Calculated properties

Formula & Space group & Functional & Unsigned longitudinal piezoelectric modulus d in the c direction [pC/N] \\
\hline
NaCa2AlSe4 & Pmn21 & r²SCAN, for one domain at 0 K & 4.2 \\
NdN & P6$_{3}$mc, no. 186 & r²SCAN, for one domain at 0 K & 62.3 \\
Cs3Na3Be3(BO3)4 & R3m & PBEsol, for one domain at 0 K & 1.4 \\
LiErMgWN$_{4}$ & Pc, no. 7 & r²SCAN, for one domain at 0 K & 94.5 \\
KIO$_{3}$ & R3c, no. 161 & r²SCAN, for one domain at 0 K & 72.9 \\
ScAlN2 & Pmc21 & r²SCAN, for one domain at 0 K & 70.7 \\
KFeO$_{2}$ & Pna2$_{1}$, no. 33 & r²SCAN+U, for one domain at 0 K & 11.2 \\
ScAl2N3 & Cmc21 & r²SCAN, for one domain at 0 K & 19.8 \\
SrMgCd$_{2}$O$_{4}$ & Pmn2$_{1}$, no. 31 & r²SCAN, for one domain at 0 K & 50.9 \\
NaMgPO$_{4}$ & P6$_{3}$, no. 173 & PBEsol, for one domain at 0 K & 6.5 \\
Rb$_{6}$BaSnNb$_{6}$O$_{21}$ & R3, no. 146 & r²SCAN, for one domain at 0 K & 9.9 \\
CaGeN$_{2}$ & P4$_{1}$2$_{1}$2, no. 92 & r²SCAN, for one domain at 0 K & 0.0 \\
SiO$_{2}$ & Fdd2, no. 43 & r²SCAN, for one domain at 0 K & 0.0 \\
ScGaN$_{2}$ & Pmc2$_{1}$, no. 26 & r²SCAN, for one domain at 0 K & 29.9 \\
Ba2WO5 & Cmc21 & r²SCAN, for one domain at 0 K & 28.7 \\
BaCdSiS$_{4}$ & Ama2, no. 40 & PBEsol, for one domain at 0 K & 1.4 \\